According to PBEsol+SOC, BaSrCaRuO6 in I-4 (remark: doubtful: the cell and its end members may not have kept one structure) has a mixing enthalpy with respect to I4/m Ba2CaRuO6 and I4/m Sr2CaRuO6 of 5.599 meV per atom. At the GGA-PBEsol level, LuOsSi3 (lutetium osmium silicide) in I4mm shows a compression modulus of 140 GPa. According to HSE12s, In5PBi2Sb2 in R3m has a V/N of 34.2 Å³/atom. According to N12, intermetallic AuInSn2 in P4/mmm (remark: without LO-TO splitting) has a top zone-centre optical mode of 107 cm^-1. According to optPBE-vdW, intermetallic Ag3Pt4Zn in I4/mmm (fixed Mg3Pt4Zn cell) has a density of states within about 0.2 eV of the Fermi energy of 0.467 states/eV per atom. According to r²SCAN, Ca2Zr3O8 in C2/m has an εs of 16.3. According to DFT-LDA, Ag2HgGeS3Se in Cm (remark: without LO-TO splitting) has a top zone-centre optical mode of 364 cm^-1. According to HSE06+D3(BJ), HSbS2 in C2/m has a lowest zone-center optical phonon frequency (negative if imaginary) of -51.46 cm^-1. At the PET-OMat-S (machine-learned potential) level, intermetallic Ti2NiAu in P4mm (remark: without LO-TO splitting) shows a top zone-centre optical mode of 275 cm^-1. At the GGA-PBEsol level, intermetallic YPt in Cmcm shows a lowest zone-center optical phonon frequency (negative if imaginary) of 76.96 cm^-1, an electron-phonon interaction constant lambda of 0.308 and an electron mean free path (EMFP) at 300 K of 8.311 nm. At the GGA-PBEsol level, InMnP (indium manganese phosphide) in P4/nmm (fixed MgMnP cell) shows a density of states within about 0.2 eV of the Fermi energy of 0.918 states/eV per atom, a degree of spin polarisation around EF of -50.68 % and a maximum spin magnetic moment on a single atom of 0.549 μ_B. According to r²SCAN, CsLiS (cesium lithium sulfide) in P-6m2 (fixed CsLiSe cell) has a calculated smallest direct gap of 2.597 eV.